Computed values

compound; space group; system; theory; remark; highest Γ-point phonon frequency [cm^-1]
MgS2SeZn2; I-4m2; +1.5% shear strain between [110] and [001]; DFT-PBEsol; without LO-TO splitting; 363
Cd2P3SbSn2; C2; +4.5% biaxial strain in the (010) plane, other dimensions held; DFT-PBEsol; without LO-TO splitting; 282